Simulation summary

Crystal  System  Theory  Remark  Fractional coverage based on van der Waals radii  Maximum opening diameter [Å]  Mean vertical distance from the surface to the molecules' topmost atoms [Å]
bare Cu(100) slab  inhibitor layer of butanethiol (bound by BuSH → C4H9S* + ½ H2), 1.01 nm² supercell, coverage of 1.0 molecules/nm²  r2SCAN+rVV10  -  0.30  7.4  4.6
amorphous HfO$_2$ with 6.7×10¹⁴ OH/cm²  inhibitor layer of (dimethylamino)dimethyl(octyl)silane (bound by SiMe2(nOct)(NMe2) + H* → SiC10H23* + C2H7N), 1.19 nm² supercell, coverage of 0.8 molecules/nm²  r2SCAN+rVV10  one patch of a glass that a learned potential made; sensitive to the site; this layer may not form  0.56  4.8  4.6
bare Ru(10$\bar{1}$0) slab  inhibitor layer of (dimethylamino)trimethylsilane (bound by SiMe3(NMe2) → SiC5H14N* + ½ H2), 0.92 nm² supercell, coverage of 1.1 molecules/nm²  r2SCAN+rVV10  -  0.48  4.4  5.0
bare Mo(110) slab  inhibitor layer of 1-hexene (bound by BuCHCH2 → BuCHCH2*), 1.54 nm² supercell, coverage of 0.7 molecules/nm²  r2SCAN+rVV10  another form of the layer is likelier  0.25  8.4  5.0
W(110)-(2×1)-O (0.5 ML, threefold hollow sites)  inhibitor layer of aniline (bound by aniline → C6H6N* + ½ H2), 1.70 nm² supercell, coverage of 0.6 molecules/nm²  r2SCAN+rVV10  -  0.21  9.9  3.6
OH-terminated a-MoO$_3$ (4.1 OH/nm²) as a model for molybdenum native oxide  inhibitor layer of bis(dimethylamino)dimethylsilane (bound by SiMe2(NMe2)2 + H* → SiC4H12N* + C2H7N), 1.46 nm² supercell, coverage of 0.7 molecules/nm²  r2SCAN+rVV10  one patch of a glass that a learned potential made; this layer may not form  0.27  7.5  3.0